According to DFT-HSE06, Co₄Ni (Immm, #71) (remark: doubtful: the cells may be in different spin or electronic states, so their differences needn't come from the stated change) has a density of electronic states g(E) within roughly 0.2 eV on either side of the Fermi level of 0.330 states/eV per atom, a spin polarization near EF of -33.46 % and a maximum atom-resolved spin moment of 2.063 Bohr magnetons.

According to DFT (LDA), the (101̄0) surface plane of ZrTi₅ (P6̄2m, #189) (8.9 Å slab) has a density of electronic states g(E) within roughly 0.2 eV on either side of the Fermi level of 1.651 states/eV per atom.

At the BEEF-vdW level, Mg₅Zn₄ (I4/mmm, #139) shows a density of electronic states g(E) within roughly 0.2 eV on either side of the Fermi level of 0.375 states/eV per atom.

At the DFT-HSE06 level, the (11-20) surface of HfTiNbN3 (P3m1) (4.6 Å film) shows a density of electronic states g(E) within roughly 0.2 eV on either side of the Fermi level of 0.334 states/eV per atom.

At the WC level, Pu₂Pt₂In (P4/mbm, #127) (remark: not the ground state) shows a density of electronic states g(E) within roughly 0.2 eV on either side of the Fermi level of 3.052 states/eV per atom, a spin polarization near EF of 80.70 % and a maximum atom-resolved spin moment of 4.819 Bohr magnetons.

According to DFT-PBEsol, Ba₂SrTaO₆ (C2/m, #12) has a density of electronic states g(E) within roughly 0.2 eV on either side of the Fermi level of 1.061 states/eV per atom, a G_Hill of 35.45 GPa, a Young's modulus (Voigt–Reuss–Hill average) of 95.26 GPa, a νH of 0.344, a polycrystalline P-wave velocity of 4.738 km s⁻¹ and a S-wave velocity of the polycrystalline material of 2.313 km s⁻¹.

At the DFT-HSE06 level, the (110) surface plane of FeZn₂ (Cmcm, #63) (10.2 Å slab) shows a density of electronic states g(E) within roughly 0.2 eV on either side of the Fermi level of 0.331 states/eV per atom and a maximum atom-resolved spin moment of 3.069 Bohr magnetons.

According to N12, a thin (0001)-oriented layer of Zr₂CuZn₆ (approximately 11 Å thick, indexed in the unit cell of the ordered structure) has a density of electronic states g(E) within roughly 0.2 eV on either side of the Fermi level of 0.896 states/eV per atom.

At the DFT-PBEsol level, the (100) surface plane of Co₂Ni₃Al₂ (C2/m, #12) (7.5 Å slab) shows a density of electronic states g(E) within roughly 0.2 eV on either side of the Fermi level of 1.094 states/eV per atom, a spin polarization near EF of -53.41 % and a maximum atom-resolved spin moment of 1.561 Bohr magnetons.

At the DFT-r2SCAN level, the (112̄0) surface plane of Pd₈AuSn₆ (R3̄, #148) (7.8 Å slab) shows a density of electronic states g(E) within roughly 0.2 eV on either side of the Fermi level of 0.492 states/eV per atom.

At the DFT-HSE06 level, Ni₅GaSe₂ (I4/mmm, #139) shows a density of electronic states g(E) within roughly 0.2 eV on either side of the Fermi level of 0.320 states/eV per atom.

At the DFT-PBEsol level, the (112̄0) surface plane of Y₂CuAl₃ (P3m1, #156) (4.4 Å slab) shows a density of electronic states g(E) within roughly 0.2 eV on either side of the Fermi level of 0.892 states/eV per atom.

At the HSE12 level, the (100) surface plane of Hf₄ZrC₂N₃ (C2/m, #12) (18.6 Å slab) shows a density of electronic states g(E) within roughly 0.2 eV on either side of the Fermi level of 0.160 states/eV per atom.

According to LDA (VWN), the (101̄1) surface plane of indium(I) selenide (P3̄m1, #164) (8.9 Å slab) has a density of electronic states g(E) within roughly 0.2 eV on either side of the Fermi level of 0.367 states/eV per atom.

At the HSEsol level, the (010) surface plane of Nb₅Al (Cmmm, #65) (6.8 Å slab) shows a density of electronic states g(E) within roughly 0.2 eV on either side of the Fermi level of 1.115 states/eV per atom.

At the WC level, the (110) surface plane of TaCo₂Ga (Fm3̄m, #225) (4.2 Å slab) shows a density of electronic states g(E) within roughly 0.2 eV on either side of the Fermi level of 1.025 states/eV per atom and a maximum atom-resolved spin moment of 0.001 Bohr magnetons.